First-principles data

When an Al vacancy near the interface of SiO2 deposited on the polar faces of Al0.25Ga0.75N (in Al0.25Ga0.75N, 1.4 Å from interface 2 (Al0.25Ga0.75N (000-1), N face, against SiO2), 4 N neighbours) is calculated with TASK (remark: one site in one model; the same calculation in HSE06 missed its lab check), the -1/-2 CTL relative to the Al0.25Ga0.75N VBM is 1.69 eV and the -2/-3 CTL relative to the Al0.25Ga0.75N VBM is 2.57 eV.
When a near-interface Ga vacancy, Si3N4 on the polar faces of Al0.25Ga0.75N (cation-polar (0001) Al0.25Ga0.75N/Si3N4 interface #1, site 3.2 Å into Al0.25Ga0.75N) is calculated with HSE06 (remark: one site in one model; a metastable level; the defect moves or rebonds away from this site; includes a wider rearrangement of the stack; a broken-symmetry spin state; this method missed its lab check), the +2/+1 CTL relative to the Al0.25Ga0.75N VBM is 0.89 eV.